Simulation summary

With r2SCAN, against HSE06's band edges, we obtain for a vanadium atom occupying a Ru lattice site in Ru₂SeS₃ [P2₁] a donor level below the CBM of 0.79 eV and a min(E_T − E_V, E_C − E_T) for the deepest defect level of 0.71 eV.
Calculations on the (110) surface of Ho3Ni6Ga2 [Im-3m] (no spin) with r²SCAN yield a specific surface energy of 1.5 J/m2.
Calculations on a (0001)-oriented InPd₂Se₃ surface [P3̄m1] with r2SCAN+rVV10 yield a specific surface energy of 0.5 J/m2.
With r2SCAN+rVV10, we obtain for Pt₂Y₂O₇ [Fd3̄m] a G of 103 GPa and a Young's modulus of elasticity of 267 GPa.
With r²SCAN, we obtain for IrCuO₄ [Cmmm] a mass per unit volume of 8.65 g/cm³, a decomposition energy ΔE_d (compound minus competing phases) of 20 meV/atom, a cohesive energy of 4.47 eV atom⁻¹ and a total density of states (TDOS) at E_F of 0.30 per eV per atom.
With HSE06, we obtain for zircon-type scandium arsenate [I4₁/amd] a magnetic moment per atom of 0.0 μB/atom.
With r²SCAN, we obtain for InCd₂AgSe₄ [I4̄2m] a mean atomic volume of 28 Å3/atom.
With HSE06, we obtain for MgIrO4 [P21/c] a calculated smallest valence-to-conduction band separation at the same k-point of 0.94 eV, a mass per unit volume of 7.19 g/cm³ and a decomposition energy ΔE_d (compound minus competing phases) of 109 meV/atom.
Calculations on Y₄AsTe₃ [Cmmm] (compare: mixture) with RPBE against the same mixture relaxed again yield an energy above the competing-phase mixture (RPBE) of 20 meV/atom.
With the study of a defect in HSE06 (on r2SCAN+rVV10's structures), we obtain for a N atom occupying an O lattice site in ZnLi₆O₄ [P4₂/nmc] a depth of the defect donor level from the conduction band edge (HSE06 hybrid functional) of 4.68 eV, a HSE06 defect acceptor level above the VBM of 2.63 eV and a deepest defect level from the nearest band edge (HSE06) of 2.63 eV.
With HSE06, we obtain for Ba2GeSb2 [P21/c] a calculated band gap E_g of 0.7 eV.
Calculations on interstitial N in Y2PtGe [P21/m] with r²SCAN yield a binding energy for single-N insertion of 0.84 eV, a change in cell volume induced by one extra nitrogen atom of 9.6 Å^3 and a N-induced change in net cell magnetic moment (one atom added) of 0.00 μB.
With HSE06, we obtain for orthorhombic neodymium gallate (remark: 4f moments left out) a magnetic moment per atom of 0.0 μB/atom.
Calculations on Gd3In5O12 [Ia-3d] with r²SCAN yield a G of 57 GPa and a Young's modulus of elasticity of 150 GPa.
Calculations on Y₂₇SbN₂₆ [Fm3̄m] with HSE06 yield a mean atomic volume of 15 Å3/atom.
With r²SCAN, we obtain for a (321)-oriented PdCoV₆ surface [Pm3̄] a workfunction of 4.0 eV.